Calculations on SrPt2GeSi (P4/nmm) with PET-MAD-S 1.6 (machine-learned potential) yield an E_form of -0.92 eV/atom.
Calculations on D03 Fe3Ga (Fm-3m) with AM05 (remark: doubtful: it includes the strain energy of another functional's geometry) yield an E_form of -0.10 eV/atom.
Calculations on monoclinic GeSSe (C2/m) with LDA (remark: doubtful: it includes the strain energy of another functional's geometry) yield an E_form of -0.24 eV/atom.
Calculations on orthorhombic N₂TaTiVZr (Pma2) (2 + 2 superlattice) with LDA (remark: doubtful: it includes the strain energy of another functional's geometry) yield an E_form of -1.56 eV/atom.
With r2SCAN, we obtain for Ni6MnBi (Fm-3m) (1 + 1 superlattice) (remark: doubtful: it includes the strain energy of another functional's geometry) an E_form of 0.06 eV/atom.
Calculations on monoclinic NbP₂ (niobium diphosphide) (C2/m) with PBEsol yield an E_form of -0.81 eV/atom.
With r2SCAN, we obtain for tetragonal Al₄CdMgY₆ (P4/mmm) (2 + 2 superlattice) an E_form of -0.41 eV/atom.
Calculations on monoclinic BaSb₄Sr (Pm) (1 + 1 superlattice) with r2SCAN yield an E_form of -0.85 eV/atom.
Calculations on orthorhombic BPdPt (Pmn2₁) (1 + 1 superlattice) with PBEsol yield an E_form of -0.29 eV/atom.
With SOGGA, we obtain for trigonal Na₂S₂Sr (P3̄m1) an E_form of -1.44 eV/atom.
Calculations on tetragonal AlInSe₂ (P4/mmm) (1 + 1 superlattice) with HSE06 yield an E_form of -0.40 eV/atom.
With r²SCAN+D3(BJ), we obtain for monoclinic HfTe₈Ti₂Zr (P2/m) (1 + 1 superlattice) an E_form of -0.92 eV/atom.
With HSE06, we obtain for hexagonal AlB₄Ti (P6/mmm) (2 + 2 superlattice) (remark: doubtful: it includes the strain energy of another functional's geometry) an E_form of -0.57 eV/atom.
Calculations on trigonal CaH₆MgSr (P3̄m1) (2 + 2 superlattice) with LDA yield an E_form of -0.58 eV/atom.
With LDA, we obtain for Pb3SnS2Te2 (Cm) (remark: doubtful: it includes the strain energy of another functional's geometry) an E_form of -0.46 eV/atom.
Calculations on hexagonal FeHf₃Se₂Zr₃ (P6̄2m) (1 + 1 superlattice) with r²SCAN+rVV10 yield an E_form of -0.71 eV/atom.